First-principles data

[DFT (LDA)] Rh-Bi compound RhBi₂ (P2₁/c), +1.5% (001) biaxial strain: electronic density of states near the Fermi level (within about 0.4 eV) = 0.392 states/eV per atom
[DFT (PBE)] Cu2FeSSe2 (P3m1): electronic density of states near the Fermi level (within about 0.4 eV) = 0.493 states/eV per atom, spin polarization near the Fermi level = -11.22 %, maximum site-projected spin moment = 2.542 Bohr magnetons
[DFT (PBEsol)] NbSTe (F4̄3m) (remark: doubtful: the average over energy may be far from the value at the Fermi level itself, and can even change the other way): electronic density of states near the Fermi level (within about 0.4 eV) = 0.691 states/eV per atom
[DFT (PBEsol)] ruthenium cobalt palladium silicide RuCo₃PdSi₁₀ (Imm2): electronic density of states near the Fermi level (within about 0.4 eV) = 0.379 states/eV per atom
[DFT (PBE)] ordered PtS₀.₂₅SeTe₀.₇₅ (P3m1), (0001) plane strained biaxially by +1.5%, remaining dimensions unchanged (remark: doubtful: the average over energy may be far from the value at the Fermi level itself, and can even change the other way): electronic density of states near the Fermi level (within about 0.4 eV) = 0.316 states/eV per atom
[WC] ordered Hf₀.₅Ti₀.₅Si₁.₅Ge₀.₅ (Cm): electronic density of states near the Fermi level (within about 0.4 eV) = 0.316 states/eV per atom
[DFT (PBEsol)] Mg-La-Ni compound Mg₂LaNi₉ (R3̄m): electronic density of states near the Fermi level (within about 0.4 eV) = 1.025 states/eV per atom
[TPSS] molybdenum vanadium oxide MoV₃O₈ (C2/m): electronic density of states near the Fermi level (within about 0.4 eV) = 0.503 states/eV per atom, spin polarization near the Fermi level = 75.22 %, maximum site-projected spin moment = 1.402 Bohr magnetons
[DFT (r2SCAN)] In3GaN2As2 (P-4m2), +2% biaxial strain in the (100) plane: electronic density of states near the Fermi level (within about 0.4 eV) = 0.148 states/eV per atom
[DFT (r2SCAN)] Ca-Au compound Ca₃Au₈ (Im3̄m), at 4.5 GPa: electronic density of states near the Fermi level (within about 0.4 eV) = 0.382 states/eV per atom
[optB88-vdW] ordered AuAl₁.₂₅Ga₀.₇₅ (P4̄2m), ordered P4̄2m structure with 58% unlike-atom pairs: electronic density of states near the Fermi level (within about 0.4 eV) = 0.336 states/eV per atom
[DFT (r2SCAN)] ordered Zr₀.₂₅Ti₀.₇₅Si (P2₁/m), +2.25% strain along [010], no Poisson relaxation (remark: doubtful: the average over energy may be far from the value at the Fermi level itself, and can even change the other way): electronic density of states near the Fermi level (within about 0.4 eV) = 0.370 states/eV per atom
[DFT (PBEsol)] MoCrGe2S2 (P2/m), -1.5% biaxial strain in the (001) plane: electronic density of states near the Fermi level (within about 0.4 eV) = 0.609 states/eV per atom, maximum site-projected spin moment = 1.299 Bohr magnetons, strain energy = 3.023 meV atom⁻¹, direction-averaged in-plane stress σ_ip (positive for tension) = -1.989 GPa
[DFT (PBEsol)] Sn2Ge3C7 (P3m1): electronic density of states near the Fermi level (within about 0.4 eV) = 0.128 states/eV per atom
[DFT (PBEsol)] Nb4RuAlC2 (P-3m1), +4.5% shear strain between [0001] and [11-20]: electronic density of states near the Fermi level (within about 0.4 eV) = 0.484 states/eV per atom
[DFT (LDA)] Sc-Mg compound ScMg₂ (I4₁/amd): electronic density of states near the Fermi level (within about 0.4 eV) = 0.842 states/eV per atom